Computed values

| formula | space group | system | theory | remark | result |
|---|---|---|---|---|---|
| InTe(100) (Fm-3m) contact on Y<sub>3</sub>Al<sub>5</sub>O<sub>12</sub>(100) (Ia-3d), coincidence cell 2 | - | - | r2SCAN+rVV10 with HSE06 band edges | this method failed a lab check: a barrier's change between two metals on one substrate | n-SBH 2.58 eV; p-SBH 3.66 eV |
| LiTa<sub>3</sub>O<sub>8</sub> | #15 | partner: Ag(001), face: (1 1 0) | r2SCAN meta-GGA | - | adhesion work on the Ag(001) surface (r2SCAN meta-GGA) 0.19 J/m^2; adhesion-to-cohesion ratio for contact with silver (001) at the r²SCAN level 0.10; interface energy γ<sub>int</sub> with the (001) face of silver from r²SCAN 1.81 J/m^2 |
| Al(100) (Fm-3m)/Ba<sub>3</sub>Nb<sub>2</sub>O<sub>8</sub>(01-12) (R-3m) interface | - | - | r2SCAN+rVV10 | - | shortest interatomic distance across the interface 1.81 angstrom; interface dipole Δ 2.04 eV |
| AlOCl on SiH | - | - | r2SCAN+rVV10 with HSE06 band edges | - | conduction band lineup (AlOCl measured from SiH) 1.27 eV |